{"compound": "carbon on the oxygen site near the interface of a-Al2O3 on a-InGaZn4O7", "system": "depth in a-InGaZn4O7 = 6.6 Å, relative to interface 1", "method": "TASK", "remark": "one site in one model; shallow levels aren't counted; a nearby site is lower; a lower state of another sort isn't counted; includes a wider rearrangement of the stack", "stable charge with the Fermi level at the VBM of amorphous InGaZn4O7 [e]": 6, "stable charge with the Fermi level at the CBM of amorphous InGaZn4O7 [e]": -2}